First-principles data

Within r²SCAN, Na2LiRhH6 in P-3m1 (+1.6% biaxial strain in the (0001) plane) is found to have an energy relative to the unstrained cell of 1.114 meV/atom and a mean in-plane stress, positive in tension of 0.941 GPa.
rutile germanium dioxide in P4₂/mnm ((110) in-plane biaxial strain of -1.5%) was studied in rigid-ion Morse (force field), where its energy relative to the unstrained cell equals 8.783 meV/atom and its mean in-plane stress, positive in tension equals -10.26 GPa.
BeMg₃SeTeS₂ in Cm (uniaxial strain ε = -1.6% along [010]) was studied in PET-OMat-S+D3(BJ) (machine-learned potential), where its energy relative to the unstrained cell equals 1.111 meV/atom and its uniaxial stress, positive in tension equals -0.973 GPa.
B2AsN in P-4m2 (+1.5% biaxial strain in the (001) plane) was studied in r²SCAN+D3(BJ)-ATM, where its energy relative to the unstrained cell equals 5.889 meV/atom and its mean in-plane stress, positive in tension equals 6.459 GPa.
Within GFN1-xTB (tight binding), InAl₂P₃ in I4̄m2 ((001) in-plane biaxial strain of +2%) is found to have an energy relative to the unstrained cell of 4.812 meV/atom and a mean in-plane stress, positive in tension of 1.634 GPa.
Within rVV10, Ti₂Sn₃S₇Se₃ in P3m1 (uniaxial strain ε = +0.75% along [112̄0]) (remark: doubtful: the cells may differ in a second way, such as a distortion that only some of them made, so their differences needn't come from the stated change) is found to have an energy relative to the unstrained cell of 0.324 meV/atom.
calcium metavanadate in C2/m (uniaxial strain ε = +1% along [001]) was studied in MACE-MPA-0 (machine-learned potential) (remark: doubtful: it relaxed to a cell whose proportions differ from the given one's by over 8%), where its energy relative to the unstrained cell equals 0.221 meV/atom and its uniaxial stress, positive in tension equals 0.441 GPa.
In₄SbPBi₂ in I4̄ ((001) in-plane biaxial strain of +1%) was studied in r²SCAN+rVV10, where its energy relative to the unstrained cell equals 1.215 meV/atom and its mean in-plane stress, positive in tension equals 0.575 GPa.